{"formula": "NbS2", "sg": "P-6m2", "case": "sheet, 1 layer", "xc": "v2-sregTM", "near-Fermi-level density of states (DOS, window half-width ≈ 0.2 eV) [states/eV per atom]": 0.947}
{"formula": "(110) Fe2 Ir1 surface", "sg": "No. 12", "case": "7.9 Å film", "xc": "DFT (r2SCAN)", "near-Fermi-level density of states (DOS, window half-width ≈ 0.2 eV) [states/eV per atom]": 0.705, "degree of spin polarisation around EF [%]": -41.07, "largest on-site spin moment [Bohr magnetons]": 3.287}
{"formula": "CaLa2Ir", "sg": "R-3m", "xc": "optB88-vdW", "near-Fermi-level density of states (DOS, window half-width ≈ 0.2 eV) [states/eV per atom]": 1.066, "average band velocity magnitude at EF [10⁵ m/s]": 2.985}
{"formula": "CoPt2Cu4", "sg": "Immm", "case": "(100) surface, 6.7 Å film", "xc": "WC", "near-Fermi-level density of states (DOS, window half-width ≈ 0.2 eV) [states/eV per atom]": 0.853, "degree of spin polarisation around EF [%]": -60.75, "largest on-site spin moment [Bohr magnetons]": 1.985}
{"formula": "Cr1 Rh2 Te4", "sg": "No. 12", "xc": "hybrid DFT (HSE06)", "near-Fermi-level density of states (DOS, window half-width ≈ 0.2 eV) [states/eV per atom]": 0.221, "degree of spin polarisation around EF [%]": 77.33, "largest on-site spin moment [Bohr magnetons]": 3.649}
{"formula": "Mo4 Se10 Ta1", "sg": "No. 1", "case": "nanosheet, 2 layers", "xc": "HSE06+D3(BJ)", "near-Fermi-level density of states (DOS, window half-width ≈ 0.2 eV) [states/eV per atom]": 0.252}
{"formula": "(110) B27-titanium monoboride surface", "case": "8.1 Å film", "xc": "DFT (LDA)", "near-Fermi-level density of states (DOS, window half-width ≈ 0.2 eV) [states/eV per atom]": 0.632}
{"formula": "Np", "sg": "Pnma", "xc": "LDA+SOC", "near-Fermi-level density of states (DOS, window half-width ≈ 0.2 eV) [states/eV per atom]": 2.223}
{"formula": "(101) Mg2 Nb1 Pd3 surface", "sg": "No. 123", "case": "14.1 Å film", "xc": "DFT-PBEsol", "near-Fermi-level density of states (DOS, window half-width ≈ 0.2 eV) [states/eV per atom]": 0.558}
{"formula": "(11-20) Ba2 Cu1 P2 Pd1 surface", "sg": "No. 187", "case": "4.2 Å film", "xc": "GAM", "near-Fermi-level density of states (DOS, window half-width ≈ 0.2 eV) [states/eV per atom]": 0.507}
{"formula": "(110) Mg1 Pd2 Y1 surface", "sg": "No. 123", "case": "7.1 Å film", "xc": "DFT (LDA)", "near-Fermi-level density of states (DOS, window half-width ≈ 0.2 eV) [states/eV per atom]": 0.515}
{"formula": "VRu3Si2", "sg": "P4/mmm", "case": "(110) surface, 8.2 Å film", "xc": "DFT (r2SCAN)", "near-Fermi-level density of states (DOS, window half-width ≈ 0.2 eV) [states/eV per atom]": 0.432, "degree of spin polarisation around EF [%]": 29.34}
{"formula": "(100) iron platinum surface", "sg": "No. 12", "case": "13.0 Å film", "xc": "DFT (r2SCAN)", "near-Fermi-level density of states (DOS, window half-width ≈ 0.2 eV) [states/eV per atom]": 0.675, "degree of spin polarisation around EF [%]": -57.51, "largest on-site spin moment [Bohr magnetons]": 3.341}
{"formula": "Bi3Te4", "sg": "R-3m", "case": "sheet, 2 layers", "xc": "HSE06+D3(BJ)", "remark": "doubtful", "near-Fermi-level density of states (DOS, window half-width ≈ 0.2 eV) [states/eV per atom]": 0.373}
{"formula": "Bi1 Sc1 Zr1", "sg": "No. 129", "xc": "DFT (r2SCAN)", "near-Fermi-level density of states (DOS, window half-width ≈ 0.2 eV) [states/eV per atom]": 0.861}
{"formula": "C4 Ta2 W1 Zr1", "sg": "No. 160", "xc": "OFR2", "near-Fermi-level density of states (DOS, window half-width ≈ 0.2 eV) [states/eV per atom]": 0.317}